Calculated properties

compound  system  theory  remark  result
low-density non-crystalline InGaZnO₄ (mass density 4.75 g/cm³)  In atom (bonded to 5 O; to 6 O without the defect; 2.42 Å from the defect) at an O vacancy (charge 0; the missing O was bonded to 3 In; nearest metals In at 1.9 Å, In at 2.1 Å, In at 2.4 Å, Ga at 3.3 Å and Ga at 3.6 Å)  LAK on r2SCAN geometries  such values missed their lab check, which had only other elements; a learned potential made the glass  indium-115 quadrupolar coupling C_Q 200 MHz
XeF₂/hydroxylated m-ZrO₂(1̄11), bridging OH density 4.5 nm⁻²  coverage 0.75 per nm², intact  r2SCAN+rVV10  not checked against measurements; at best metastable, as a reacted form is lower in r2SCAN+rVV10  energy of adsorption, negative when adsorption is favorable -0.80 eV
surface of dried amorphous SiO₂, with exposed Si atoms under strain and 1.4 free OH per square nanometre  surface Si atom (bonded to 3 O, and to Cl of the adsorbate; 1.5 Å below the adsorbate-free surface's top heavy atom) beside reacted HfCl4 (split into Cl3Hf (on O) and Cl (on Si)), coverage 0.69 per nm²  PBEsol ΔSCF on r2SCAN+rVV10 geometries  its lab check passed, but had no case like this; one small patch, and a learned potential made the glass; the surface is metastable, as it has a lower form; other products may be lower  EB(Si 2p3/2) (adsorbate-free surface E_vac = 0, calibrated to one experimental line) 108.92 eV; EB(Si 2p3/2) − EB(substrate Si 2p3/2) 0.35 eV
wurtzite BeO with Zn on 8.33% of the cation sites  stress-free, one quasi-random Be44Zn4O48 cell, single domain  r2SCAN  not checked against measurements  stress-form piezoelectric constant (e33) 0.36 C/m²; stress-form piezoelectric constant (e31) -0.21 C/m²; stress-form piezoelectric constant (e15) -0.07 C/m²; substrate-clamped piezoelectric coefficient (e31,f) -0.29 C/m²
Mo(100) (bcc) + 8.2 at./nm² H (random deposition + anneal)  mean of 2 samples, 159 Å² surface cell  r2SCAN + Boltzmann transport  this method missed its lab check; the bare face reconstructs in this cell  complement of the specularity parameter, 1 - p (0 for specular scattering) 0.879; Δρ·d per surface, thick-film limit 11.24 μΩ cm nm
an O vacancy near the interface of amorphous HfO2 on amorphous In2O3  2.6 Å into the amorphous In2O3 from interface 2, total charge 0, reaction: the O vacancy + H2 → 2 H on its cations  r2SCAN+rVV10  one path at one site in one model; may include a change elsewhere in the stack; not checked against measurements  activation energy of the reverse reaction 1.12 eV
Ba-substituted perovskite SrTiO₃ (4 Ba on Sr sites per 8 formula units)  one quasi-random cell, (001) film at -3% biaxial strain, space group P42mc, pseudocubic axes a ≤ b, single domain at 0 K and fixed strain  LDA  the same calculation in r2SCAN+rVV10 missed its lab check; for one orientation of the dopants; the cell is polar, so this may be a frozen ferroelectric's response; omits the quantum motion that keeps real SrTiO3 non-polar  out-of-plane dielectric constant between fields of ±1 MV/cm 26.7; induced OOP polarization at 1 MV/cm (dielectrically stiffer sense) 2.18 μC/cm2; out-of-plane Wst at 1 MV/cm (stiffer field polarity) 1.08 J/cm³
hydroxylated α-Al2O3(0001), with 15.3 bridging OH per nm²  band of the O-H stretch of weakly hydrogen-bonded OH bonded to two Al (2 modes per cell) at the reacting site after the step O-H* + SiCl4 → O-SiCl3* + HCl, 1.4 nm² cell  r2SCAN+rVV10  such values missed their lab check in r2SCAN+rVV10; the product may have lower forms  lowest harmonic frequency in the band 3806 cm-1; harmonic frequency ω of the band's highest-frequency mode 3826 cm-1; ν̃_harm (E ⊥ surface) 3818 cm-1; band position (harmonic, electric vector parallel to the surface) 3811 cm-1